Calculated properties

| Crystal | Case | Theory | Remark | Result |
|---|---|---|---|---|
| elementary step MoO2I2* + Si* → MoO2I* + SiI* on Mo(110) | - | harmonic transition-state theory on rev-vdW-DF2 | this method missed its lab check on barriers | log10 k_fwd (s⁻¹ per site, unit coverages) at 200 °C -2.4; log10 k_fwd (s⁻¹ per site, unit coverages) at 300 °C 0.3; log10 k_fwd (s⁻¹ per site, unit coverages) at 400 °C 2.2 |
| bond-breaking step that turns adsorbed CH3CCC(CH3)O into adsorbed CH3CCCCH3 plus oxygen adatom on Al/Rh-terminated RhAl(110) | - | harmonic transition-state theory on optB88-vdW//rev-vdW-DF2 | the same calculation in rev-vdW-DF2 missed its lab check on barriers | log10 of the forward rate constant in s⁻¹ at 200 °C 2.5; log10 of the forward rate constant in s⁻¹ at 300 °C 4.3; log10 of the forward rate constant in s⁻¹ at 400 °C 5.5; log10 of the reverse rate constant in s⁻¹ at 300 °C, per site at unit coverages 4.6; log10 of the reactive sticking coefficient at 300 °C 0.0 |
| reaction NO* → N* + O* on Mo/Si-terminated tetragonal MoSi2(110) | - | harmonic transition-state theory on rev-vdW-DF2 | this method missed its lab check on barriers | log10 of the forward rate constant in s⁻¹ at 200 °C 12.9; log10 of the forward rate constant in s⁻¹ at 300 °C 12.9; log10 of the forward rate constant in s⁻¹ at 400 °C 13.0; log10 of the reverse rate constant in s⁻¹ at 300 °C, per site at unit coverages -10.0 |
| the reaction CCHCHCHC(C)CHC* → CCHC(C)CHCCHC* + H* on Ru(10-11) | - | harmonic transition-state theory on optB88-vdW//rev-vdW-DF2 | the same calculation in rev-vdW-DF2 missed its lab check on barriers | log10 of the forward rate constant in s⁻¹ at 200 °C 4.6; log10 of the forward rate constant in s⁻¹ at 300 °C 6.1; log10 of the forward rate constant in s⁻¹ at 400 °C 7.2; log10 of the reverse rate constant in s⁻¹ at 300 °C, per site at unit coverages 2.2 |
| HI* + O* → OH* + I* on the aluminum-terminated (110) surface of Al3Ta | - | harmonic transition-state theory on r2SCAN+rVV10//rev-vdW-DF2 | the same calculation in rev-vdW-DF2 missed its lab check on barriers; the path may rise further; only an estimate, as no saddle converged | log10 k_fwd (s⁻¹ per site, unit coverages) at 200 °C 13.0; log10 k_fwd (s⁻¹ per site, unit coverages) at 300 °C 13.1; log10 k_fwd (s⁻¹ per site, unit coverages) at 400 °C 13.1; log10 of the reverse rate constant in s⁻¹ at 300 °C, per site at unit coverages 1.8 |
| elementary step Ti(CH3)Cl3* → TiCl3* + CH3* on TiN(100) with mixed N/Ti termination | - | harmonic transition-state theory on rev-vdW-DF2 | this method missed its lab check on barriers | log10 of the forward rate constant in s⁻¹ at 200 °C -2.3; log10 of the forward rate constant in s⁻¹ at 300 °C 0.5; log10 of the forward rate constant in s⁻¹ at 400 °C 2.4; log10 of the reverse rate constant in s⁻¹ at 300 °C, per site at unit coverages 7.6; log10 of the reactive sticking coefficient at 300 °C 0.0 |
| reaction Ni(tmeda)Cl2* → Ni(CH3N(CH2)CH2CH2N(CH3)CH3)Cl2* + H* on Al/Ni-terminated NiAl(110) | tmeda: tetramethylethylenediamine | harmonic transition-state theory on RPBE//rev-vdW-DF2 | may be bound too weakly, as this method favours another spin; the barrier may be too low, as DFT didn't follow the whole path | log10 of the forward rate constant in s⁻¹ at 200 °C -3.7; log10 of the forward rate constant in s⁻¹ at 300 °C -0.9; log10 of the forward rate constant in s⁻¹ at 400 °C 1.1; log10 of the reverse rate constant in s⁻¹ at 300 °C, per site at unit coverages 2.6; log10 of the reactive sticking coefficient at 300 °C -17.3 |
| the reaction CH2CNC* → CH2C* + CN* on Co(0001) | - | harmonic transition-state theory on r2SCAN+rVV10//rev-vdW-DF2 | the same calculation in rev-vdW-DF2 missed its lab check on barriers | log10 of the forward rate constant in s⁻¹ at 200 °C 11.8; log10 of the forward rate constant in s⁻¹ at 300 °C 12.2; log10 of the forward rate constant in s⁻¹ at 400 °C 12.4; log10 of the reverse rate constant in s⁻¹ at 300 °C, per site at unit coverages 2.6 |
| the reaction CH2* → CH* + H* on Si-terminated Mo5Si3(110) | - | harmonic transition-state theory on optB88-vdW//rev-vdW-DF2 | the same calculation in rev-vdW-DF2 missed its lab check on barriers | log10 of the forward rate constant in s⁻¹ at 200 °C 7.3; log10 of the forward rate constant in s⁻¹ at 300 °C 8.3; log10 of the forward rate constant in s⁻¹ at 400 °C 9.0; log10 of the reverse rate constant in s⁻¹ at 300 °C, per site at unit coverages 5.9 |
| RhCl(PF3)* → RhCl* + PF3* on Si-terminated RhSi(011) (MnP-type, b < a < c) | - | harmonic transition-state theory on optB88-vdW//rev-vdW-DF2 | the same calculation in rev-vdW-DF2 missed its lab check on barriers; a much lower path may exist | log10 of the forward rate constant in s⁻¹ at 200 °C -2.7; log10 of the forward rate constant in s⁻¹ at 300 °C -0.1; log10 of the forward rate constant in s⁻¹ at 400 °C 1.8; log10 of the reverse rate constant in s⁻¹ at 300 °C, per site at unit coverages 4.1 |
| step cyclo[C(CH)CCHCHCH]_ads → CHCCHCHCHC_ads on the IrSi(011) slab terminated by Si (bulk cell axes b < a < c) | - | harmonic transition-state theory on rev-vdW-DF2 | this method missed its lab check on barriers; a much lower path may exist | log10 of the forward rate constant in s⁻¹ at 200 °C -3.4; log10 of the forward rate constant in s⁻¹ at 300 °C -0.7; log10 of the forward rate constant in s⁻¹ at 400 °C 1.3; log10 k_b(300 °C) in s⁻¹, backward reaction 7.3 |
| the reaction SiH2I2* → SiHI2* + H* on Si-terminated ZrSi2(021) (axes c < a < b) | - | harmonic transition-state theory on r2SCAN+rVV10//rev-vdW-DF2 | the same calculation in rev-vdW-DF2 missed its lab check on barriers; no saddle, as the path falls straight to the products; further bonds break past the saddle | log10 of the forward rate constant in s⁻¹ at 200 °C 11.9; log10 of the forward rate constant in s⁻¹ at 300 °C 11.9; log10 of the forward rate constant in s⁻¹ at 400 °C 12.0; log10 of the reverse rate constant in s⁻¹ at 300 °C, per site at unit coverages -0.3; log10 of the reactive sticking coefficient at 300 °C -0.1 |
| CCC* dissociation into C2* and C* on the Si-terminated TaSi2(10-12) surface | - | harmonic transition-state theory on RPBE//rev-vdW-DF2 | the surface itself rearranges | log10 of the forward rate constant in s⁻¹ at 200 °C -7.4; log10 of the forward rate constant in s⁻¹ at 300 °C -3.9; log10 of the forward rate constant in s⁻¹ at 400 °C -1.3; log10 of the reverse rate constant in s⁻¹ at 300 °C, per site at unit coverages 3.6 |
| reaction Al(EtCp)I* → AlI* + (EtCp)* on Al/Co-terminated CoAl(110) | - | harmonic transition-state theory on r2SCAN+rVV10//rev-vdW-DF2 | the same calculation in rev-vdW-DF2 missed its lab check on barriers; the energy of spin polarization is rev-vdW-DF2's; the slab's lower magnetic state isn't used | log10 of the forward rate constant in s⁻¹ at 200 °C 6.7; log10 of the forward rate constant in s⁻¹ at 300 °C 7.8; log10 of the forward rate constant in s⁻¹ at 400 °C 8.6; log10 of the reverse rate constant in s⁻¹ at 300 °C, per site at unit coverages 8.9 |
| surface reaction SiI* + H* → HI* + Si* on the Si-terminated NbSi2(10-12) surface | - | harmonic transition-state theory on rev-vdW-DF2 | this method missed its lab check on barriers; a pose with a barely broken bond is lower; the saddle is mainly another motion than the bond's breaking | log10 k_fwd (s⁻¹ per site, unit coverages) at 200 °C -6.9; log10 k_fwd (s⁻¹ per site, unit coverages) at 300 °C -3.2; log10 k_fwd (s⁻¹ per site, unit coverages) at 400 °C -0.6 |
| *MoF6 + *SiCl3 → *MoF5 + *SiCl3F on Si-terminated Mo3Si(110) | - | harmonic transition-state theory on rev-vdW-DF2 | this method missed its lab check on barriers; the saddle is only one stage's, and another may be higher; DFT didn't follow the whole path | log10 k_fwd (s⁻¹ per site, unit coverages) at 200 °C 0.4; log10 k_fwd (s⁻¹ per site, unit coverages) at 300 °C 2.2; log10 k_fwd (s⁻¹ per site, unit coverages) at 400 °C 3.5; log10 of the reverse rate constant in s⁻¹ at 300 °C, per site at unit coverages -0.1 |
| the reaction OH* → H* + O* on N-terminated ε-TaN(10-11) | - | harmonic transition-state theory on r2SCAN+rVV10//rev-vdW-DF2 | the same calculation in rev-vdW-DF2 missed its lab check on barriers | log10 of the forward rate constant in s⁻¹ at 200 °C 6.2; log10 of the forward rate constant in s⁻¹ at 300 °C 7.4; log10 of the forward rate constant in s⁻¹ at 400 °C 8.2; log10 of the reverse rate constant in s⁻¹ at 300 °C, per site at unit coverages -3.2 |
| elementary step HF* → F* + H* on the Si-terminated (011) facet of PtSi (indexed in the cell with b < a < c) | - | harmonic transition-state theory on r2SCAN+rVV10//rev-vdW-DF2 | the same calculation in rev-vdW-DF2 missed its lab check on barriers | log10 of the forward rate constant in s⁻¹ at 200 °C 9.8; log10 of the forward rate constant in s⁻¹ at 300 °C 10.0; log10 of the forward rate constant in s⁻¹ at 400 °C 10.2; log10 of the reverse rate constant in s⁻¹ at 300 °C, per site at unit coverages -11.3; log10 of the reactive sticking coefficient at 300 °C -1.7 |
| CH3CH(CH3)CH3* -> CH3CH(CH2)CH3* + H* on γ-TiAl(110) with Al termination | - | harmonic transition-state theory on rev-vdW-DF2 | this method missed its lab check on barriers | log10 of the forward rate constant in s⁻¹ at 200 °C -2.8; log10 of the forward rate constant in s⁻¹ at 300 °C -0.2; log10 of the forward rate constant in s⁻¹ at 400 °C 1.6; log10 of the reactive sticking coefficient at 300 °C -12.7 |
| elementary step CNH* + * → CN* + H* on C54-TiSi2(111) with Si termination | - | harmonic transition-state theory on optB88-vdW//rev-vdW-DF2 | the same calculation in rev-vdW-DF2 missed its lab check on barriers; the surface itself rearranges | log10 of the forward rate constant in s⁻¹ at 200 °C 3.6; log10 of the forward rate constant in s⁻¹ at 300 °C 5.3; log10 of the forward rate constant in s⁻¹ at 400 °C 6.5; log10 of the reverse rate constant in s⁻¹ at 300 °C, per site at unit coverages 4.0 |
| the reaction TiCl* + H* → Ti* + HCl* on Al-terminated Al3Ti(110) | - | harmonic transition-state theory on rev-vdW-DF2 | this method missed its lab check on barriers; a lower minimum lies just before the saddle | log10 k_fwd (s⁻¹ per site, unit coverages) at 200 °C -10.7; log10 k_fwd (s⁻¹ per site, unit coverages) at 300 °C -6.4; log10 k_fwd (s⁻¹ per site, unit coverages) at 400 °C -3.4 |
| NCCHO* → CHCN* + O* on Cu(111) | - | harmonic transition-state theory on optB88-vdW//rev-vdW-DF2 | the same calculation in rev-vdW-DF2 missed its lab check on barriers | log10 of the forward rate constant in s⁻¹ at 200 °C 0.1; log10 of the forward rate constant in s⁻¹ at 300 °C 2.2; log10 of the forward rate constant in s⁻¹ at 400 °C 3.7; log10 of the reverse rate constant in s⁻¹ at 300 °C, per site at unit coverages 3.5; log10 of the reactive sticking coefficient at 300 °C -9.1 |
| ligand dissociation step (cyclo[C(CHCH3)CHCHCHCH])Rh(CHD)(ad) → cyclo[C(CHCH3)CHCHCHCH](ad) + Rh(CHD)(ad) on the (211) facet of Rh | chd: 1,3-cyclohexadiene | harmonic transition-state theory on r2SCAN+rVV10//rev-vdW-DF2 | the same calculation in rev-vdW-DF2 missed its lab check on barriers; the slab's lower magnetic state isn't used | log10 of the forward rate constant in s⁻¹ at 200 °C 9.4; log10 of the forward rate constant in s⁻¹ at 300 °C 9.9; log10 of the forward rate constant in s⁻¹ at 400 °C 10.3; log10 of the reverse rate constant in s⁻¹ at 300 °C, per site at unit coverages 3.7 |
| SiClN(C(CH3)(NCH3))(CH3)(a) fragmentation to SiN(C(CH3)(NCH3))(CH3)(a) + Cl(a) on (111)-oriented NiSi2 with a terminating layer of Si | - | harmonic transition-state theory on r2SCAN+rVV10//rev-vdW-DF2 | the same calculation in rev-vdW-DF2 missed its lab check on barriers | log10 of the forward rate constant in s⁻¹ at 200 °C 5.5; log10 of the forward rate constant in s⁻¹ at 300 °C 6.6; log10 of the forward rate constant in s⁻¹ at 400 °C 7.5; log10 of the reverse rate constant in s⁻¹ at 300 °C, per site at unit coverages 5.8 |